According to DFT-LDA, Ba2CaSn3O9 [Cmmm] (remark: doubtful: it includes the strain energy of another functional's geometry) has an E_form of -2.54 eV atom⁻¹.
According to DFT (PBEsol), CoCu2 [I4/mmm] has an E_form of 0.13 eV atom⁻¹.
At the PBE+U level, Co2F7NaSr [Imma] shows an E_form of -2.99 eV atom⁻¹.
At the DFT (PBEsol) level, LiAuO2 [C2/c] (remark: doubtful: it includes the strain energy of another functional's geometry) shows an E_form of -0.82 eV atom⁻¹.
According to PET-MAD-S 1.6 (machine-learned potential), ordered Ta0.25Nb0.75Bi [Pmm2] has an E_form of 0.27 eV atom⁻¹.
According to DFT (PBE), InGaPSb [R3m] has an E_form of -0.21 eV atom⁻¹.
At the DFT (PBEsol) level, In3LiNi6Sb3 [P-6m2] shows an E_form of -0.21 eV atom⁻¹.
According to DFT (PBEsol), CdO6TaV [P-1] (ordered P-1 structure with 33% unlike-atom pairs) has an E_form of -2.34 eV atom⁻¹.
According to SCAN, AgCd2GaS4 [Pmn21] (remark: doubtful: it includes the strain energy of another functional's geometry) has an E_form of -0.69 eV atom⁻¹.
At the DFT (PBEsol) level, CoNiPdPt [Pmmm] (remark: doubtful: it includes the strain energy of another functional's geometry) shows an E_form of 0.01 eV atom⁻¹.
At the DFT (PBEsol) level, Pb7S5Te2 [C2/m] shows an E_form of -0.48 eV atom⁻¹.
According to DFT (PBEsol), AgAuIn2Sn2 [P-6m2] has an E_form of 0.02 eV atom⁻¹.
At the DFT (PBE) level, Mg6SiO8 [P63mc] shows an E_form of -2.11 eV atom⁻¹.
According to SevenNet-0 (machine-learned potential), HfMo2N3 [P-3m1] (remark: doubtful: it relaxed to a cell whose proportions differ from the given one's by over 8%) has an E_form of -0.75 eV atom⁻¹.
According to r2SCAN meta-GGA, Li2O6SeZr [R3] (remark: doubtful: two programs disagree under PBEsol) has an E_form of -2.09 eV atom⁻¹.
At the DFT (PBEsol) level, Si8TaW3 [C2/m] (remark: doubtful: it includes the strain energy of another functional's geometry) shows an E_form of -0.45 eV atom⁻¹.
At the DFT (PBEsol) level, ordered GeSe0.5Te0.5 [R-3m] (remark: doubtful: it includes the strain energy of another functional's geometry) shows an E_form of -0.19 eV atom⁻¹.
According to DFT (PBEsol), Hf3Nb2Se10 [I4/mmm] has an E_form of -0.71 eV atom⁻¹.
According to SevenNet-0 (machine-learned potential), Pb2TaSnO6 [P4/mmm] has an E_form of -1.76 eV atom⁻¹.
According to DFT-LDA, Al2GaInP4 [P1] has an E_form of -0.46 eV atom⁻¹.
According to DFT-LDA, ordered NbAs0.25P0.75 [Cc] (ordered Cc structure with 38% unlike-atom pairs) has an E_form of -1.02 eV atom⁻¹.
According to rev-vdW-DF2, InBNP [P3m1] has an E_form of -0.05 eV atom⁻¹.
At the optB88-vdW level, Pt3Se2Te4 [C2/m] (ordered C2/m structure with 39% unlike-atom pairs) (remark: doubtful: it includes the strain energy of another functional's geometry) shows an E_form of -0.23 eV atom⁻¹.
According to MACE-MPA-0 (machine-learned potential), Al3IrNiRu [P4mm] has an E_form of -0.78 eV atom⁻¹.
According to PBE+U, Eu2MgO6W [Fm-3m] has an E_form of -2.97 eV atom⁻¹.
According to DFT (PBEsol), Cl6Cs2GeHg [Amm2] has an E_form of -1.34 eV atom⁻¹.
According to DFT (PBE), HfS8Sn2Ti [C2/m] has an E_form of -0.83 eV atom⁻¹.
According to r²SCAN+rVV10, NbS4Sn [P-3m1] (remark: doubtful: it includes the strain energy of another functional's geometry) has an E_form of -0.87 eV atom⁻¹.
According to vdW-DF-cx, CdSeSnTe [R3m] (remark: doubtful: it includes the strain energy of another functional's geometry) has an E_form of -0.35 eV atom⁻¹.
At the revTPSS level, Hf2TiNbN4 [Cmmm] (remark: doubtful: it includes the strain energy of another functional's geometry) shows an E_form of -1.65 eV atom⁻¹.
According to PET-OMat-S (machine-learned potential), Al2AsGa2Sb3 [Pm] has an E_form of -0.20 eV atom⁻¹.
According to PW91, C2TaZr [P4/mmm] has an E_form of -0.82 eV atom⁻¹.